Compound	Space group	Case	Functional	Volume per atom [Å^3/atom]
tetragonal Cu1 In3 P2 Se2	P-4m2	-	OFR2	24.8
trigonal Ga1 In2 Te3	P-3m1	-1% biaxial strain in the (0001) plane	vdW-DF2	33.9